First-principles data

Formula; Space group; System; Theory; Remark; Result
AlH2Cp adsorbed on Al-terminated θ-CuAl2(001); -; -; rev-vdW-DF2; -; "shortest Al_ads–Al_surf distance 2.59 angstrom; nearest-neighbour H_ads–Al_surf distance 1.71 angstrom; maximum Al–C bond distance in the adsorbate 2.50 angstrom; longest C–C bond in the adsorbed species 1.43 angstrom; maximum Al–H bond distance in the adsorbate 1.82 angstrom"
F/Si(100)-(2×1) with F-Si-Si-F dimers; -; "etch step (*Si)2(*SiF)SiF + HF(g) → (*Si)(*SiF)SiF2 + *SiH (HF breaking the Si-Si back bond; biaxially strained by +2%), simulation cell of 1.23 nm²"; transition-state theory on r²SCAN+rVV10; this method missed its lab check on barriers; "log base 10 of the number of barrier crossings per second per open site from the gas at 25 °C and 1 Torr -14.6; log base 10 of the number of barrier crossings per second per open site from the gas at 250 °C and 1 Torr -7.1; log base 10 of the number of barrier crossings per second per open site from the gas at 600 °C and 1 Torr -3.0; log₁₀[k(25 °C)/s⁻¹] for reaction from the adsorbed complex -11.9; log₁₀[k(250 °C)/s⁻¹] for reaction from the adsorbed complex -1.6; log₁₀[k(600 °C)/s⁻¹] for reaction from the adsorbed complex 3.8"
perovskite modification of SrHfO3; -; epitaxial (110) film, in-plane biaxial strain of -2%, orthorhombic Pnma, pseudocubic a ≤ b, monodomain, 0 K, strain held fixed; DFT-LDA; not checked against measurements; "mean static relative permittivity 24.2; static out-of-plane permittivity 27.7; εs along a 25.4; total (electronic + ionic) dielectric constant along b 25.4; static permittivity parallel to the c axis 22.0"
zircon-type hafnium silicate; -; missing oxygen atom complexed with a missing oxygen atom, ground-state configuration in each charge state; r²SCAN; not checked against measurements; "algebraically smallest eigenvalue of Pij, the elastic dipole tensor, in the +2 charge state with EF at the valence-band edge (positive if the crystal expands) -5.3 eV; intermediate principal double-force moment of the defect (elastic dipole, positive = expansive), charge +2, Fermi level at the top of the valence band -4.4 eV; highest principal component of the elastic dipole tensor, P_max (charge state +2, Fermi level at the valence band maximum, positive for expansion of the host) 7.0 eV"
α-cristobalite SiO2(101) with 4.9 single silanols per nm²; -; "surface O atom (bonded to Si, and to Zr of the adsorbate; 0.4 Å below the adsorbate-free surface's top heavy atom) beside the adsorbed product of the step O-H* + Zr(NMe2)4 → O-Zr(NMe2)3* + HNMe2, coverage 0.61 per nm²"; PBEsol ΔSCF on r²SCAN+rVV10 geometries; "its lab check passed, but had no case like this; the product may have lower forms"; "O 1s binding energy (referenced to the vacuum level of the adsorbate-free surface, calibrated to one measured line) 536.27 eV; ΔBE(O 1s) vs. the substrate peak -1.67 eV"
perovskite SrTiO3:La,Al (1 La_Sr + 1 Al_Ti per 4 f.u.); -; lowest arrangement found, (111) film at 0% biaxial strain, space group P1, pseudocubic axes a ≤ b ≤ c; DFT-LDA; "not checked against measurements; functionals disagree on how polar it is; for one orientation of the dopants; the cell is polar, so this may be a frozen ferroelectric's response; omits the quantum motion that keeps real SrTiO3 non-polar; includes local shifts around the defects"; ionic polarisation (point-charge model, formal valences) 1.5 μC cm⁻²
4H-silicon carbide; -; interstitial iridium, spin state with total moment 0 μB for defect charge +3 and 1 μB for defect charge +2; HISS; "one charge is never the lowest (negative U); such barriers missed their lab check, and real ones can be far lower"; "Marcus electron-capture barrier, q = +3 1.22 eV; classical h⁺ capture barrier (CCD curve crossing, q_initial = +2) 0.32 eV; Marcus barrier height for hole trapping at the defect with charge +2 0.52 eV"
single gas-phase pair of neutral C and Ni atoms; -; lowest electronic state found, relative to the separated-atom limit; scalar-relativistic r²SCAN; not checked against measurements; "two-body interaction energy at 0.8 Å separation 50.40 eV; two-body interaction energy at 0.9 Å separation 27.26 eV; two-body interaction energy at 1 Å separation 14.08 eV; two-body interaction energy at 1.1 Å separation 6.182 eV; two-body interaction energy at 1.2 Å separation 1.370 eV; two-body interaction energy at 1.3 Å separation -1.528 eV"
amorphous gallium zinc oxide (Ga:Zn = 5:1 in atomic ratio) with interstitial oxygen; -; at a site where it rests at charge 0 as a peroxide ion, with O bonded to Ga at 1.90 Å, Ga at 2.23 Å, Zn at 2.36 Å, and O bonded to Ga at 1.96 Å, Ga at 2.08 Å; DD-PBE0; "a learned potential made the glass; not checked against measurements, and a related check on crystals missed; a single hole may be bound too weakly; one site in one model"; effective U of the defect -0.74 eV
amorphous-phase InGaZnO4; -; "O atom (neighbours Ga at 1.85 Å (which has 4 O), In at 2.15 Å (6 O), In at 2.37 Å (4 O), In at 2.44 Å (4 O); 3.06 Å from the defect) at an O vacancy (charge 0; the missing O was bonded to 2 In and 1 Zn; nearest metals In at 1.7 Å, In at 2.0 Å, Zn at 2.6 Å, Ga at 3.4 Å and Ga at 3.7 Å)"; LAK with a full core hole on r²SCAN geometries; "such values missed their lab check; a learned potential made the glass"; "oxygen K-edge absorption threshold shift ΔE relative to the same atom in the absence of the defect -0.68 eV; change in oxygen K-edge X-ray absorption centroid energy from that of the same atom without the defect 0.01 eV"
monoclinic HfO2; P21/c; Pd on Hf's site, net spin 0 μB at charge 0 and 1 μB at charge -1; HSE; "the host also self-traps holes; such energies were too low in their lab check"; "vertical PL energy, valence band hole captured by the defect at q = -1 1.15 eV; vertical photoionisation energy for hole release from charge state 0 3.58 eV"
a-SiOC (9 at.% C, H-free, Si42C10O64 supercell); -; one Ne atom, at the transition state in the bottleneck of one simulation cell, within a ring of 7 Si and 7 O, centered 2.28 Å from the nearest atom of the unperturbed glass, shortest contact Ne···O 2.43 Å; r²SCAN+rVV10; the glass is a bond-switching model; "highest harmonic frequency of the guest (host atoms fixed) 240 cm-1; harmonic vibrational frequency of the guest's 2nd highest mode with the glass atoms frozen 150 cm-1"